compound; space group; theory; density [g/cm³]; decomposition energy (negative if stable) [meV atom⁻¹]; cohesive energy (E_coh) [eV per atom]
Ni3Fe2TiO8; R-3m; r²SCAN; 5.38; -5; 5.47